Simulation summary

formula & system & method & remark & +2/0 transition level above the VBM of bixbyite In2O3 [eV] \\
\hline
substitutional Sn at the In site with added H near the interface between amorphous Al2O3 and bixbyite In2O3(001) & in the bixbyite In2O3 region, d = 0.9 Å from interface 1 & r2SCAN meta-GGA & one site in one model; one charge is only metastable; the same calculation in HSE06 missed its lab check & 2.60 \\